Simulation summary

amorphous InGaZnO4 with a low mass density of 5.24 g cm⁻³, O atom (bonded to 2 In, 1 Ga and 1 Zn; 2.58 Å from the defect) at interstitial H (charge -1; as H on metal; nearest metals In at 1.8 Å, In at 1.9 Å, Zn at 2.8 Å, Zn at 3.0 Å and Zn at 3.3 Å) by DFT (r2SCAN) (remark: not checked against measurements; a learned potential made the glass; usually not the lowest form at this charge; includes a lasting rearrangement of the glass; without the cell's charged background, about 0.2 eV higher per unit of positive charge; with the core hole its sign may differ) → initial-state ΔBE(O 1s) vs. the O mean in the defect-free film -0.07 eV, O 1s binding energy shift in the initial-state approximation, relative to the same atom without the defect 0.26 eV